First-principles data

NiGa (P6/mmm, hexagonal) was studied in r²SCAN, where its magnetic moment equals 0.00 μ_B/atom. Ba4Ga6O13 (I-43m, cubic) was studied in r²SCAN, where its ρ equals 4.52 g/cc, its E_hull (compound itself excluded from the hull) equals 67 meV per atom and its cohesive energy equals 5.14 eV atom⁻¹.